First-principles data

[ωB97M-V//r²SCAN+rVV10] (01-12) GaF3 with one additional GaF3 unit, reaction Ga* + 3 F* + 3 SiBr4(g) → GaBr3(g) + 3 SiFBr3(g) at the added Ga atom (originally bonded to 6 F), 2.01 nm² supercell (remark: r2SCAN+rVV10 missed its lab check on which materials etch): overall reaction energy per atom removed = -0.39 eV
[r2SCAN] corundum (Al2O3), Y_Al-F_O pair, charge state -1 (remark: such values missed their lab check, which had only other elements): initial-state Al 2p binding-energy shift from the perfect crystal (one atom 2.2 Å from the defect's centre) = -0.21 eV, initial-state Al 2p binding-energy shift from the perfect crystal (one atom 2.3 Å from the defect's centre) = -0.77 eV, initial-state Al 2p binding-energy shift from the perfect crystal (one atom 2.5 Å from the defect's centre) = -1.27 eV, initial-state Al 2p binding-energy shift from the perfect crystal (one atom 3.0 Å from the defect's centre) = -0.17 eV
[r²SCAN+rVV10 on rescaled rev-vdW-DF2 geometries] magnesium incorporated at one Si lattice site 5.6 Å beneath the ZrSi2(021) surface (Si-terminated), in the c < a < b setting (remark: the same calculation in rev-vdW-DF2 missed its lab check on pure metals): substitution energy (Mg taken from solid Mg, Si returned to solid Si) = 1.46 eV
[PBEsol at r²SCAN's lattice] baddeleyite (ZrO2), O_i-O_i pair, charge +1, at a 3-fold site of O, C1 symmetry, local vibrational mode: the highest of 2, mainly a stretch of O-O (remark: its lab check passed, but had no case like this): harmonic wavenumber = 933 cm-1
[PBEsol] 2H-WSe2 [P6_3/mmc], Cl_Se, 2H polytype, at the measured lattice, charge +1, C3v symmetry, local vibrational mode: the only one (remark: may lie within the host's longitudinal optical band): harmonic wavenumber = 313 cm-1
[LAK ΔSCF on r²SCAN geometries] amorphous 1:4:1 indium-gallium-zinc oxide, Ga atom (with a share of the trapped electrons; neighbours O at 1.87, 1.89 and 1.90 Å; nearest metal Ga at 2.59 Å; 1.54 Å from the defect) at an O vacancy (charge 0; the missing O was bonded to 2 Ga and 1 Zn; nearest metals Ga at 1.5 Å, Ga at 1.6 Å, Zn at 2.2 Å, Zn at 3.6 Å and Zn at 3.6 Å) (remark: not checked against measurements; a learned potential made the glass): core-level Ga 2p binding-energy shift (relative to its element's mean in the defect-free film) = -0.34 eV
[DD-RSH-CAM] HfZrO4 [P21], Rh on Hf's site, an ordered alloy: emission width at 300 K (hole capture at charge -2) = 0.76 eV
[ωB97M-V//ωB97X-D3(BJ)] gas-phase dissociation TiH(iPr)3⁺ (rearranged) → Ti(iPr)3⁺ (rearranged) + H (remark: not checked against measurements): dissociation energy at 0 K = 2.52 eV